* hexagonal boron nitride, v<sub>N</sub>-H<sub>i</sub> associate, at the measured lattice, charge +1, spin 1/2, about Cs symmetry, nucleus: B with 2 N at 1.39 to 1.40 Å, with the most spin, mean of 2 alike: HSE06 (remark: this charge is never the stable one) quadrupole coupling eQVzz/h of ¹¹B -4.17 MHz, field-gradient asymmetry η 0.35, net spin on the atom (in its Voronoi cell) 0.309 electrons, net s spin on the atom (in its PAW sphere) 0.034 electrons, net p spin on the atom (in its PAW sphere) 0.130 electrons
* 4H-SiC (P63mc), B on Si's site next to B on Si's site, 4H polytype, charge -1, spin 1/2, on the hexagonal site of Si and the hexagonal site of Si, about C1 symmetry, nucleus: B with 3 C at 1.65 to 1.66 Å, part of the defect, 2.5 Å from the atom with the most spin: r2SCAN on HSE06 geometries quadrupole coupling eQVzz/h of ¹¹B 3.74 MHz, net spin on the atom (in its Voronoi cell) 0.039 electrons
* alpha-quartz silica, B<sub>Si</sub>-Mg<sub>Si</sub> associate, charge 0, spin 1/2, about C1 symmetry, nucleus: B with 3 O at 1.35 to 1.38 Å, part of the defect, 3.04 Å from the atom with the most spin: HSE06 quadrupole coupling eQVzz/h of ¹¹B 3.32 MHz, field-gradient asymmetry η 0.16, net spin on the atom (in its Voronoi cell) 0.000 electrons
* β-silicon nitride, B<sub>Si</sub>-B<sub>Si</sub> associate, charge -1, spin 1/2, about Cs symmetry, nucleus: B with 4 N at 1.56 to 1.73 Å, part of the defect, 1.73 Å from the atom with the most spin: r2SCAN on HSE06 geometries quadrupole coupling eQVzz/h of ¹¹B 0.78 MHz, net spin on the atom (in its Voronoi cell) -0.014 electrons